α-cristobalite SiO$_{2}$(101) surface with 4.9 NH$_{2}$/nm², band of the C-C stretch of CH3 bonded to C (mixed with the N-C stretch of CH3 bonded to N; the higher in wavenumber of 2 such; 2 modes per cell) at the reacting site after the step N-H* + Hf(NEtMe)4 → N-Hf(NEtMe)3* + HNEtMe, 1.6 nm² cell by rev-vdW-DF2 (remark: such values missed their lab check in r2SCAN+rVV10; one of several forms of this termination; the product may have lower forms) -> intensity-weighted average harmonic wavenumber 999 cm^-1
monoclinic hafnium dioxide in P2$_{1}$/c, ($\mathrm{Sn_{Hf}}$–$\mathrm{Ta_{Hf}}$) defect complex, charge 0, spin 1/2, about C1 symmetry, nucleus: O with 1 Ta at 2.10 Å, 2 Hf at 2.14 to 2.23 Å and 1 Sn at 2.41 Å, 2.41 Å from the atom with the most spin by HSE06 hybrid DFT (remark: this charge is never the stable one) -> ¹⁷O HFC principal value A$_{ii}$ (lowest in magnitude) -42.7 MHz, principal component of A(¹⁷O) with the second-largest magnitude -42.9 MHz, principal component of A(¹⁷O) with the largest absolute value -55.3 MHz, core contribution to the ¹⁷O Fermi contact term 2.12 MHz
unfunctionalized RuO$_{2}$(110), ordered monolayer of the thiol C8H18S (R-SH → RS* + H*, R = octyl, H* on a surface anion) by r2SCAN+rVV10 on rev-vdW-DF2 geometries (remark: not checked against measurements; r2SCAN+rVV10's magnetism here may be an artefact; a small difference, which magnifies errors; at one density or more, a packing that reacted further is lower, so the layer may not last; at one density or more, without spin, though the layer may be magnetic) -> reaction energy per additional molecule as coverage goes from 3.40 to 5.10 nm⁻² (negative if favourable) -2.0 eV
reaction CH3OH* → CH3* + OH* on Ru(10-15) precovered with 2.2 tmm per nm², 1.35 nm² cell, tmm: trimethylenemethane by harmonic transition-state theory on rev-vdW-DF2 (remark: this method missed its lab check on clean surfaces' barriers; the layer rearranges into a lower form than its reference; the layer has a lower arrangement that the search missed; counts from the reactant's rearranged layer; the search may have missed a lower arrangement of the layer) -> 200 °C forward rate constant, log10(k/s⁻¹) -1.7, 300 °C forward rate constant, log10(k/s⁻¹) 0.7, 400 °C forward rate constant, log10(k/s⁻¹) 2.5